PET-OMat-S (machine-learned potential) run on Cu₅NiSn₂ in Amm2, pressure: 7.5 GPa finished: mean atomic volume = 13 Å³ per atom
PBE+D2 run on Co₆GeSi₅ in Pmm2, -2.25% [001] uniaxial strain finished: magnetic moment = 0.2 Bohr magnetons per atom
WC run on GaAl₃N₄ in P4̄3m finished: reciprocal of the direction-averaged inverse hole effective mass = 0.950 m_0
DFT-PBEsol run on CaTi₂GeO₆ in Fm3̄m, pressure: 6 GPa finished: mean atomic volume = 11 Å³ per atom
DFT-r2SCAN run on α-Na₂MoO₄, (001)-plane biaxial strain: +1% finished: calculated smallest direct gap = 4.855 eV; vs experiment: unstrained Na2MoO4 (Fd-3m): optical gap 4.57 eV (absorption edge from [F(R)hv]^2 plot, UV-Vis diffuse reflectance)
DFT-PBEsol run on Sc2TaVAl2As2 in Pm, at 3 GPa finished: largest V–ligand distance in the first coordination shell = 2.857 angstrom, ΔV/V = -2.319 %
revTPSS run on RbPbI₂Br in Pmmm, pressure: 6 GPa finished: reciprocal of the direction-averaged inverse hole effective mass = 0.246 m_0
AM05 run on TaMn₃Zn₄ in Cmmm finished: calculated energy gap = 0.0 eV
PBE0@PBE run on GaN in P6₃/mmc finished: calculated smallest direct gap = 3.554 eV; vs experiment: GaN (P63mc): band gap 3.5 eV (bulk)
PW91 run on AuSn in P6₃/mmc, in the PtSn lattice finished: lowest zone-centre optic mode frequency (negative when imaginary) = 80.56 cm⁻¹
DFT-r2SCAN run on HfTiRu2O8 in P2/m, +1.2% uniaxial strain along [100] finished: calculated energy gap = 0.0 eV
SevenNet-0 (machine-learned potential) run on YAlO₃ in Imma finished: lowest zone-centre optic mode frequency (negative when imaginary) = 105.7 cm⁻¹
MACE-MPA-0 (machine-learned potential) run on Ti₄IrNi₃Si₄ in Pm finished: compression modulus = 167 GPa
BLYP run on LiZnPS₄ in I4̄ finished: reciprocal of the direction-averaged inverse hole effective mass = 0.968 m_0
DFT-PBE run on CoPtGeSi in Pm finished: mean atomic volume = 14 Å³ per atom
DFT (LDA) run on Pt₂Sn₃ in P6₃/mmc finished: calculated energy gap = 0.0 eV